First-principles data

ScP (P63mc) (on the lattice of InP) was studied in PBEsol, where its average nearest-neighbor distance ⟨dNN⟩ equals 2.535 angstrom and its avg. NN distance at the Sc site (4 neighbors) equals 2.545 angstrom.
Within PBEsol, Li3NbS4 (P-43m) (+2.25% biaxial strain in the (001) plane, other dimensions held) is found to have an average nearest-neighbor distance ⟨dNN⟩ of 2.370 angstrom, a shortest S–neighbor distance in the first coordination shell of 2.267 angstrom and a longest center-to-vertex distance in the S coordination polyhedron of 2.553 angstrom.